Computed values

low-density a-InGaZnO4 model with ρ = 5.53 g·cm⁻³, Ga atom (bonded to 4 O; 3.95 Å from the defect) at interstitial H (charge -1; as a hydroxyl; nearest metals Ga at 2.4 Å, In at 2.6 Å, In at 2.7 Å, Ga at 2.7 Å and Ga at 2.9 Å) | r2SCAN meta-GGA (remark: not checked against measurements; a learned potential made the glass; metals trap two of the electrons, and in HSE06 such forms are almost never as stable as charge +1; without the cell's charged background, about 0.2 eV higher per unit of positive charge; with the core hole its sign may differ) | initial-state contribution to the Ga 1s binding energy shift from the average over Ga atoms in the defect-free film -0.22 eV | Ga 1s binding energy shift in the initial-state approximation, relative to the same atom without the defect -0.44 eV